DFT results

With r²SCAN, we obtain for Al4CoSc5 [P4/mmm] (remark: metallic, and in good metals electrons carry most of the heat) a bulk-to-shear modulus ratio of 1.81, a longitudinal elastic wave velocity (v_l) of 6.47 km/s, a speed of sound (transverse waves) of 3.65 km/s, a Debye sound velocity v_D of 4.06 km/s, a Θ_D of 457 K and an amorphous limit of the lattice thermal conductivity of 1.1 W/(m K).